Computed values

hydrogen-free silicon oxycarbide glass with 9 atomic percent carbon (simulated as Si42C10O64), reaction Si-C + HCl → Si-Cl + H-C of one molecule with one Si-C bond, at one 1.89 Å bond picked as typical, with the attacked Si bonded to 2 O and 2 C, and the leaving C to 4 Si at angles of 82°, 112° and 120° to the bond, with the molecule beside it, before it reacts | r²SCAN+rVV10 (remark: the glass is a bond-switching model) | Bader charge on Si at the site of attack: 3.03 e | net Bader charge on the departing C: -2.74 e | AIM charge on the chlorine atom from the reactant molecule: -0.36 e | QTAIM charge of the transferred H atom: 0.35 e